Simulation summary

When a Zn atom (bonded to 5 O; to 4 O without the defect; 3.79 Å from the defect) at an O vacancy (charge +2; the missing O was bonded to 1 In, 2 Ga and 1 Zn; nearest metals Ga at 1.9 Å, Ga at 2.0 Å, Zn at 2.1 Å, In at 2.5 Å and Zn at 3.7 Å) in InGaZnO4 (amorphous, low density, 5.24 g/cm³) is calculated with HSE06 on r2SCAN geometries (remark: such values missed their lab check; a learned potential made the glass; includes a lasting rearrangement of the glass), the QCC C_Q for Zn-67 is -28.7 MHz.